Compound & Case & Functional & Remark & Intrinsic-atomic-orbital (IAO) charge of Si (ground state) [e] \\
\hline
SiO$_2$/Si(001) (biaxial strain: 1.5%, compressive) & Si atom (bonded to 1 H at 1.46 Å, 2 O at 1.62 to 1.76 Å and 1 Si at 2.31 Å; bonded to the added H; 0.2 Å into the Si from the interface) at interstitial H (charge +1; 0.5 Å into the amorphous SiO2 from the interface) in a stack & DFT-HSE06 & one small model of the interface; includes a wider rearrangement of the stack & 1.08 \\